With DFT-PBE, we obtain for monoclinic tungsten(VI) oxide (P21/c) (+5.4% shear strain between [100] and [010]) an energy relative to the unstrained structure of 7.746 meV/atom and a shearing stress (τ) of 3.239 GPa. Calculations on TiSiO4 (titanium orthosilicate) (Cmmm) (-0.8% biaxial strain in the (001) plane) with DFT-PBE yield an energy relative to the unstrained structure of 1.764 meV/atom and a direction-averaged in-plane stress σip (positive for tension) of -3.415 GPa. With PET-OMat-S (machine-learned potential), we obtain for ordered Ge1.5Si1.5N4 (R3) (+1% biaxial strain in the (10-10) plane) an energy relative to the unstrained structure of 2.888 meV/atom and a direction-averaged in-plane stress σip (positive for tension) of 4.283 GPa. Calculations on ideal beta-cristobalite silica (-2.4% uniaxial strain along [111]) with PET-OMAD-S+D3(BJ) (machine-learned potential) yield an energy relative to the unstrained structure of 6.065 meV/atom and a uniaxial stress (tension positive) of -4.742 GPa.